Calculated properties

Task: estimate the phonons at Γ and the response to a field (r2SCAN) result for the lanthanum magnesium platinum oxide La$_{2}$MgPtO$_{6}$ [P2$_{1}$/c, No. 14].
Answer: static dielectric constant used in AMSET 18.9 and effective energy of the polar optical phonons 50 meV

Q: What does phonons at Γ and the response to a field (r2SCAN+rVV10) give for Sr4SeS3 [C2/m]?
A: The static dielectric constant used in AMSET is 10.2 and the effective energy of the polar optical phonons is 33 meV.

Q: What does HSE give for the potassium copper tantalum selenide K$_{2}$CuTaSe$_{4}$ [Fddd, No. 70]?
A: The calculated band gap E$_{g}$ is 2.90 eV.

Task: estimate the r²SCAN result for the zirconium oxide Zr$_{3}$O$_{2}$ [R$\bar{3}$c, No. 167].
Answer: r2SCAN electron-phonon resistivity at 300 K in the lowest-resistivity direction, including any SOC correction 56.12 μΩ-cm

Experimentally, Cu3Sn (ε) has a formation enthalpy of -33 kJ/mol (298 K).
Q: What does r²SCAN give for the Cu-Sn compound Cu$_{3}$Sn [P6$_{3}$/mmc, No. 194]?
A: The formation energy per atom is 0.03 eV per atom.

Q: What does GGA-PBEsol give for BaGa$_{2}$SiS$_{6}$ [P1, No. 1] (temperature: 300, grain: 20)?
A: The lattice thermal conductivity along the most conductive direction at 300 K from the Boltzmann transport equation with PBEsol is 1.11 W/m·K, the directionally averaged isotopically pure lattice thermal conductivity κ$_{lat}$ at 300 K from the Boltzmann transport equation with the PBEsol functional is 1.02 W/m·K, the relative contribution of four-phonon processes to the scattering of heat-carrying modes at 300 K, from the Boltzmann transport equation with the PBEsol functional is 13.6 %, the MFP above which phonons contribute half of κ$_{L}$ at 300 K from the Boltzmann transport equation with PBEsol is 17.7 nm, the κ$_{L}$ along a at 300 K (PBEsol, phonon BTE) is 0.93 W/m·K and the lattice thermal conductivity along the b axis at 300 K from the Boltzmann transport equation with PBEsol is 1.06 W/m·K.

Task: estimate the r2SCAN+rVV10 result for SbTe$_{2}$Se$_{6}$ [C2/m, No. 12].
Answer: plasma frequency along the a axis 1.84 eV, b-axis plasma energy ħω_p 2.21 eV, c-axis plasma frequency 1.79 eV and highest Drude plasma frequency along any direction 2.21 eV

Q: What does r²SCAN give for NaAlF4 [Cmcm]?
A: The shear elastic modulus is 45 GPa and the modulus of elasticity is 112 GPa.

Task: estimate the AMSET without the carriers' screening of phonons (r2SCAN's bands fitted to HSE06's, with spin-orbit coupling) result for the cadmium beryllium selenide CdBe$_{2}$Se$_{3}$ [Cmc2$_{1}$, No. 36] (temperature: 900, bands: hse06, carriers: electrons, doping: 19).
Answer: μ$_{n}$ at 900 K from AMSET 27 cm2/V·s, AMSET electron mobility along the second-best axis at 900 K 27 cm2/V·s, relative contribution of polar optical phonons to electron scattering in the pure crystal at 900 K 96 %, inverse electron lifetime due to polar phonons in the impurity-free crystal at 900 K 169.6 per ps, electron mobility at n = 10¹⁹ cm⁻³ and 900 K (AMSET) 22 cm2/V·s and electrical conductivity at an electron concentration of 10¹⁹ cm⁻³ and 900 K (AMSET) 35 S/cm

Q: What does r2SCAN, with independent particles give for Hf3Co2In3 [P-62m]?
A: The imaginary part of the film's refractive index at 365 nm is 2.80 and the film RI at 365 nm is 2.72.

Q: What does r²SCAN give for a (11$\bar{2}$3)-oriented surface of Nb-Co-Ga compound Nb$_{2}$Co$_{3}$Ga [P6$_{3}$/mmc, No. 194]?
A: The surface energy γ is 2.58 J/m2.

Task: estimate the HSE result for 27R-SiC [R3m].
Answer: magnetization M 0.00 μB/atom